First-principles data

formula; case; functional; remark; core-level Ru 3d5/2 binding energy (from the Fermi level, calibrated to one measured line) [eV]; core-level Ru 3d5/2 binding-energy shift (relative to the substrate's own line) [eV]
H_fcc/Ru(0001) at θ_H = 1; "surface Ru atom (bonded to 2 H and 9 Ru, and to C of the adsorbate; 0.1 Å above the adsorbate-free surface's top heavy atom; one of 3 alike) beside intact adsorbed CF, coverage = 0.99/nm2"; RPBE ΔSCF on r2SCAN+rVV10 geometries; "its lab check passed, but had no case like this; at best metastable, as a reacted form is lower; a bond of the surface opens"; 279.81; -0.18